Simulation summary

TASK run on In on Si's site near the interface of SiO2 on Si(001) (model 3), 3.4 Å into the Si from interface 1 (remark: one site in one model; shallow levels aren't counted) finished: stable charge across the gap of Si = -1 e